{"formula": "Si dangling bond (backed by three Si) with N in place of the Si near the interface of SiO2 on Si0.75Ge0.25(001) strained to Si", "case": "0.8 Å deep in Si0.75Ge0.25, measured from interface 2", "xc": "HISS", "remark": "one site in one model; one charge is only metastable; the same calculation in HSE06 missed its lab check", "(0/-1) charge transition level above the VBM of Si0.75Ge0.25 [eV]": 1.42, "(-1/-2) charge transition level above the VBM of Si0.75Ge0.25 [eV]": 1.62}